Calculated properties

## CdZnSSe (P3m1), +2.4% uniaxial strain along [0001]
LAK results
electron effective mass: 0.17 electron masses